CrBa2TeO6 in No. 225 by SevenNet-l3i5 (machine-learned potential) → B0 110 GPa
B2Si3GeP2 in C2 by PBEsol → B0 119 GPa
InAsO4 in No. 88 by LDA → B0 176 GPa
RhZr2Mg in No. 99 by PET-MAD-S 1.6 (machine-learned potential) → B0 81 GPa
V2TaC3 in No. 187 by PBEsol → B0 296 GPa
CdScLaMg in No. 216 by SevenNet-0 (machine-learned potential) → B0 49 GPa
InBiTe2 in R3m by PBEsol → B0 31 GPa
BaZnPH in P3m1 by MACE-MPA-0+D3(BJ) (machine-learned potential) → B0 58 GPa
Al6P5As in C222 by PET-OMAD-S (machine-learned potential) → B0 80 GPa
Cu4Mg4SrBa in No. 65 by HSE06 → B0 37 GPa
GaZnHf4N2 in No. 187 by PBEsol → B0 163 GPa
Ag2SrO2 in No. 141 by LDA+U → B0 87 GPa
InSc2Zn in No. 47 by PBEsol → B0 79 GPa
NaLiSeO4 in I-4 by PBEsol → B0 32 GPa
Ru4Sr2Ge2AsP in No. 38 by MACE-MPA-0 (machine-learned potential) → B0 68 GPa
AuTaO3 in R-3c by PBEsol → B0 225 GPa
Bi4As2Se3O in No. 8 by MACE-MPA-0 (machine-learned potential) → B0 29 GPa
InCoFeTi in No. 216 by r²SCAN → B0 187 GPa
BaPtGa in P63/mmc by SevenNet-l3i5 (machine-learned potential) → B0 51 GPa
Sn3TeSe8 in R-3m by HSE06+D3(BJ) → B0 37 GPa
PdYGe2 in No. 166 by PBEsol → B0 106 GPa
LiHfIrSn in F-43m by LDA → B0 179 GPa
Li2ZnBr4 in I-4 by SevenNet-l3i5 (machine-learned potential) → B0 10 GPa
CaLi4P2 in R-3m by MACE-MPA-0 (machine-learned potential) → B0 47 GPa
Mo4ZnGaC2 in P-6m2 by PET-MAD-S 1.6 (machine-learned potential) → B0 167 GPa
Ca2RbCsAs2 in No. 99 by PET-MAD-S 1.6 (machine-learned potential) → B0 22 GPa
InCuMg2S4 in No. 121 by PET-MAD-S 1.6 (machine-learned potential) → B0 63 GPa
Ca2Sn3As in Cm by SevenNet-l3i5 (machine-learned potential) → B0 38 GPa
CsNa2Bi in Fm-3m by PET-OMat-S (machine-learned potential) → B0 15 GPa
In3Ga2AlP6 in C222 by PET-OMAD-S (machine-learned potential) → B0 72 GPa
ZnPb2SSe2 in No. 164 by PBEsol → B0 64 GPa
RhPt5 in No. 123 by PET-OMat-S (machine-learned potential) → B0 239 GPa